Computed values

Al3GaAs4 (P-43m) was studied in DFT (PBE), where its mass density equals 3.961 g/cm3, its mean distance to the closest neighbouring atom equals 2.483 Å, its unit-cell edge length a equals 5.737 Å, its mean bond length at the Al site for 4-fold coordination equals 2.481 Å and its mean bond length at the Ga site for 4-fold coordination equals 2.493 Å.